DFT results

Ba2CdWO6 (I4/m), at 6 GPa
functional: HSE06
lattice constant a: 5.801 Å
lattice constant c: 8.296 Å
density: 7.934 g/cm³
mean distance to the nearest neighbour: 2.104 Å
shortest distance from Cd to its first shell of neighbours: 2.233 Å
longest distance from Cd to its first shell of neighbours: 2.244 Å